Calculated properties

compound; symmetry; case; functional; remark; result
tetragonal NaGdTiO4; P4/nmm; -; HSE06 hybrid DFT; -; "electronic permittivity 3.92; refractive index 1.98; birefringence 0.066; reflectance below the gap 0.108; electronic polarisability 10.3 Å³ per formula unit"
tetragonal K2PbP4O12; I-4; -; r2SCAN meta-GGA; signs depend on the cell's orientation; "second-harmonic coefficient (d14) -0.22 pm/V; second-harmonic coefficient (d31) -0.05 pm/V"
feldspar-type SrGa2Si2O8; -; -; r2SCAN meta-GGA; -; isochoric specific heat at 298 K 0.539 J/(g K)
monoclinic CoTeSe2; P2_1/m; at 300 kelvin; r2SCAN+rVV10; -; "median speed (heat carriers along the best direction) 1.6 km/s; median lifetime (heat carriers along the best direction) 2.6 ps"
hexagonal Ca3SbBO3; P6_3/mmc; -; r2SCAN meta-GGA; -; "rms displacement at 298 K (O, c) 0.105 Å; rms displacement at 298 K (O, perpendicular to c) 0.094 Å"
cubic In7AlP8; F-43m; n-type conduction; PBEsol on HSE06 bands; -; "drift mobility at 300 K 3100 cm²/(V s); weighted mobility at 300 K 110 cm²/(V s); diffusion coefficient at 300 K 80 cm²/s; momentum relaxation time at 300 K 210 fs; acoustic branches share of resistance to nearest 5 percent 0.00; conductivity mass at 300 K 0.12 m_e"
tetragonal Ba2TeSe2; I4/mmm; -; HSE06+SOC; -; undoped conductivity over relaxation time (900 K) 9.3e-05 ×10¹⁸ per Ω m s
D0a Cu3Al; -; -; r2SCAN meta-GGA; -; "plasma energy 8.2 eV; root mean square Fermi speed 1.01 ×10⁶ m/s; states of both spins at Fermi level 0.31 per eV per atom; electron phonon coupling lambda 0.28; transport electron phonon coupling 0.27; phonon energy below which half of the transport coupling lies 18 meV"
hexagonal Ba3Rh(CN)3; P6_3/m; -; r2SCAN meta-GGA; -; "mean on site force constant (Ba) 74 N/m; mean on site force constant (Rh) 349 N/m; mean on site force constant (C) 526 N/m; mean on site force constant (N) 421 N/m"
MgCdZn2S4; I-42m; electrons; r2SCAN+SOC; -; "Seebeck coefficient at 900 K (doping 1e+18 per cm³) -444 μV/K; Seebeck coefficient at 900 K (doping 1e+19 per cm³) -251 μV/K; Seebeck coefficient at 900 K (doping 1e+20 per cm³) -95 μV/K"
Ba3Ir2O9; R-3c; at 600 K; r2SCAN meta-GGA; -; "lattice thermal conductivity 1.1 W/(m K); isotopically pure lattice thermal conductivity 1.1 W/(m K); lattice thermal conductivity in 100 nm grains 1.0 W/(m K); lattice thermal diffusivity 0.42 mm²/s; isochoric heat capacity 2.67 MJ/(m³ K); heat capacity weighted anharmonic linewidth percent of frequency 4.4"
thiospinel ZnCo2S4; -; -; r2SCAN meta-GGA; -; highest polar longitudinal frequency 393 cm-1
MgV2O2F6; P1; -; r2SCAN+U and HSE06; -; "strongest infrared line 857 cm-1; strongest infrared line's intensity 1159 km/mol; total infrared intensity 5502 km/mol; highest polar longitudinal frequency 963 cm-1"
rhombohedral Ca3Al2(SeO3)6; R-3c; -; r2SCAN meta-GGA; -; "rms displacement along one axis at 298 K (Ca) 0.092 Å; rms displacement along one axis at 298 K (Al) 0.077 Å; rms displacement along one axis at 298 K (Se) 0.081 Å; rms displacement along one axis at 298 K (O) 0.096 Å"
orthorhombic La2HfO5; Pnma; -; r2SCAN meta-GGA; without LO-TO splitting; highest zone-center phonon 737 cm⁻¹
cubic Ba2Si; Fm-3m; at 300 kelvin; r2SCAN meta-GGA; -; "frequency below which heat is carried (50%) 42 cm-1; frequency below which heat is carried (90%) 68 cm-1"